| Formula | Space group | Functional | Result |
|---|---|---|---|
| Nb₆RuAu | Pm3̄ | r²SCAN | Nb 4d electron count per atom (filled states) 4.2; normalized first moment of the occupied Nb 4d projected density of states about EF -2.10 eV; Ru 4d electron count per atom (filled states) 7.2; normalized first moment of the occupied Ru 4d projected density of states about EF -2.68 eV; Au 5d electron count per atom (filled states) 9.4; normalized first moment of the occupied Au 5d projected density of states about EF -5.76 eV |
| La₂Cu₂As₃O | P2₁/m | r²SCAN | La 5d electron count per atom (filled states) 1.7; normalized first moment of the occupied La 5d projected density of states about EF -3.07 eV; La 4f electron count per atom (filled states) 0.2; normalized first moment of the occupied La 4f projected density of states about EF -2.28 eV; Cu 3d electron count per atom (filled states) 9.7; normalized first moment of the occupied Cu 3d projected density of states about EF -2.92 eV |
| WPd₆Au | P4/mmm | r²SCAN | W 5d electron count per atom (filled states) 4.6; normalized first moment of the occupied W 5d projected density of states about EF -3.65 eV; Pd 4d electron count per atom (filled states) 9.3; normalized first moment of the occupied Pd 4d projected density of states about EF -3.12 eV; Au 5d electron count per atom (filled states) 9.7; normalized first moment of the occupied Au 5d projected density of states about EF -4.04 eV |
| Zr₆PdAu₅ | C2/m | r²SCAN | Zr 4d electron count per atom (filled states) 3.1; normalized first moment of the occupied Zr 4d projected density of states about EF -2.21 eV; Pd 4d electron count per atom (filled states) 9.2; normalized first moment of the occupied Pd 4d projected density of states about EF -3.40 eV; Au 5d electron count per atom (filled states) 9.5; normalized first moment of the occupied Au 5d projected density of states about EF -5.31 eV |
| Ru3PdAl4 | Pmmm | r²SCAN | Ru 4d electron count per atom (filled states) 7.7; normalized first moment of the occupied Ru 4d projected density of states about EF -2.07 eV; Pd 4d electron count per atom (filled states) 9.3; normalized first moment of the occupied Pd 4d projected density of states about EF -3.90 eV; Al 3p electron count per atom (filled states) 2.0; normalized first moment of the occupied Al 3p projected density of states about EF -3.82 eV |
| NbCoRhZn | F4̄3m | r²SCAN | Nb 4d electron count per atom (filled states) 4.4; normalized first moment of the occupied Nb 4d projected density of states about EF -3.05 eV; Co 3d electron count per atom (filled states) 7.8; normalized first moment of the occupied Co 3d projected density of states about EF -2.38 eV; Rh 4d electron count per atom (filled states) 8.4; normalized first moment of the occupied Rh 4d projected density of states about EF -3.28 eV |
| C16H12I2MnN8 | C2/c | r²SCAN+rVV10 | H 1s electron count per atom (filled states) 0.6; barycentre of the filled part of the H 1s band referenced to the valence band edge Ev -6.87 eV; I 5p electron count per atom (filled states) 5.7; barycentre of the filled part of the I 5p band referenced to the valence band edge Ev -1.36 eV |
| LaCo5Ge3 | Cmcm | r²SCAN | La 5d electron count per atom (filled states) 2.2; normalized first moment of the occupied La 5d projected density of states about EF -2.69 eV; La 4f electron count per atom (filled states) 0.2; normalized first moment of the occupied La 4f projected density of states about EF -1.72 eV; Co 3d electron count per atom (filled states) 7.8; normalized first moment of the occupied Co 3d projected density of states about EF -2.26 eV |